| crystal | symmetry | system | method | remark | result |
|---|---|---|---|---|---|
| In4Te2SeS | P3m1, No. 156 | As substitutional on Se, substituted fraction x = 1/4 | DFT-LDA | doubtful | cell spin magnetic moment 0.000 μ_B; largest local magnetic moment (spin contribution) 0.000 μ_B |
| BaPbZrSnO6 | Pmm2, No. 25 | - | DFT (PBE) | doubtful: it includes the strain energy of another functional's geometry | formation energy from the elements -2.27 eV atom⁻¹ |